First-principles data

- an O vacancy with added NH near the interface of amorphous HfO2 on amorphous In2O3, 0.0 Å into the amorphous HfO2 from interface 1: HISS (remark: one site in one model; the passivant doesn't stay bonded at the defect; includes a wider rearrangement of the stack; its depth differs with its charge; the same calculation in HSE06 missed its lab check) E_t − E_v (+4/+3), a-In2O3 1.58 eV